Simulation summary

Formula & Symmetry & Case & Theory & Electron affinity [eV] \\
\hline
(010)-oriented orthorhombic cadmium orthostannate surface & - & 14.9 Å thick layer & GGA-PBEsol & 5.4 \\
(11-20)-oriented ordered Ga0.4Al0.6As surface & Cm, No. 8 & 6.0 Å thick layer & DFT-LDA & 5.0 \\